Simulation summary

Calculations on a N atom occupying an O lattice site in Ag$_2$NiO$_2$ (R$\bar{3}$m, rhombohedral) (7.14% N) with WC (remark: doubtful) yield a spin polarization near the Fermi level of 19.15 % and a total spin magnetic moment of the cell of 1.849 μB.
Calculations on the (10-10) surface of Zr3MnAl3Si2 (P-62m) (11.4 Å film) with r2SCAN yield a DOS near E$_F$ (about ±0.2 eV) of 0.400 states/eV per atom.
With PET-OMat-S (machine-learned potential), we obtain for Mg4ZnSe5 (I-4m2) a Voigt–Reuss–Hill shear modulus of 17.05 GPa, a VRH Young's modulus of 45.54 GPa, a c$_{11}$ of 74.35 GPa, a c$_{12}$ of 24.29 GPa, a c$_{13}$ of 39.04 GPa and a c$_{33}$ of 61.71 GPa.
Calculations on a (010)-cut slab of La$_5$RuSn$_2$ (about 12 Å thick (on the ordered crystal's own axes)) with r2SCAN yield a vacuum work function of 2.80 eV.
With SOGGA, we obtain for Nb3ON2 (P4/mmm) (remark: doubtful: the cell and its end members may not have kept one structure) an alloy formation enthalpy from the Pm$\bar{3}$m parent compounds NbO and NbN of -83.75 meV atom⁻¹.
With r2SCAN+rVV10, we obtain for SnCoGe (F$\bar{4}$3m, cubic) a DOS near E$_F$ (about ±0.2 eV) of 0.510 states/eV per atom and an average Fermi velocity of 5.896 10⁵ m/s.
With PBEsol, we obtain for a (0001)-cut slab of TiZn$_3$ (about 8 Å thick) an a-axis length of 5.537 Å, a mean NN distance of 2.616 Å and a thickness t measured between outermost atomic centres of 6.490 Å.
With PBEsol, we obtain for the (110) surface of Fe2GeSi (P4/mmm) (5.9 Å film) a mean NN distance of 2.379 Å, an extent of the slab's atomic coordinates along the surface normal of 4.549 Å and a shortest interatomic distance d$_{min}$ of 2.346 Å.
With r2SCAN, we obtain for the (100) facet of YMnPdSi$_2$ (I$\bar{4}$m2, tetragonal) (4.0 Å film) a specific surface energy of 1.43 J/m2.
Calculations on the neutral vanadium vacancy (6-fold site) in V$_5$GaGe$_2$ (C2/c, monoclinic) (32-atom cell) with PBEsol yield a DOS near E$_F$ (about ±0.4 eV) of 0.862 states/eV per atom.
Calculations on the (001) facet of CdZnGe$_2$O$_6$ (C2/c, monoclinic) (10.6 Å film) with HSE06 yield an EA of 4.49 eV.
With PET-OMAD-S (machine-learned potential), we obtain for Mo3WOs2Te8 (P1) a Voigt–Reuss–Hill shear modulus of 21.27 GPa, a VRH Young's modulus of 55.12 GPa, a highest Gamma-point phonon wavenumber of the calculated cell of 268.1 cm-1, an alloy formation enthalpy from the P$\bar{1}$ parent compounds Mo$_2$OsTe$_4$ and W$_2$OsTe$_4$ of -0.007 meV atom⁻¹, a Voigt-Reuss-Hill Poisson ratio ν$_{VRH}$ of 0.296 and an aggregate compressional wave velocity V$_P$ of 2.852 km/s.